pristine Rh(111), ordered monolayer of the amine C8H19N (R-NH2 → RNH2*, R = octyl), grafting density 4.02 molecules/nm², 1 per simulation cell by r2SCAN+rVV10 on rev-vdW-DF2 geometries (remark: this kind of calculation missed its lab check; such changes were mostly too negative) => Φ_coated − Φ_uncoated -2.90 eV